Calculated properties

## Nb5HfN6 (P-6m2, No. 187)
GGA-PBEsol results
C33: 650.6 GPa
C44: 191.1 GPa
ν_VRH: 0.249

## C40 TaGe2
GGA-PBE results
C33: 388.3 GPa
C44: 98.18 GPa

## ordered CdS0.5Se0.25Te0.25 (R3m, No. 160)
GGA-PBEsol results
C33: 83.29 GPa
C44: 12.89 GPa

## MoTaN2 (P-6, No. 174)
GGA-PBEsol results
C33: 592.1 GPa
C44: 131.2 GPa
ν_VRH: 0.337

## Sn2RbKO3 (R-3m, No. 166)
DFT-LDA results
C33: 57.75 GPa
C44: 17.41 GPa
highest zone-center phonon frequency of the computed cell: 719.1 cm^-1
ν_VRH: 0.205
v_L (polycrystal): 3.788 km s⁻¹
transverse sound velocity v_t of the polycrystalline aggregate: 2.307 km s⁻¹

## Zr2HfN3 (P-3m1, No. 164)
GGA-PBE results
C33: 415.2 GPa
C44: 185.2 GPa
ν_VRH: 0.245

## Ga2CO (P3m1, No. 156)
GGA-PBE results
C33: 198.9 GPa
C44: 60.87 GPa

## CuSnPF (P4/mmm, No. 123)
GGA-PBEsol results
C33: 323.7 GPa
C44: 20.26 GPa
ν_VRH: 0.294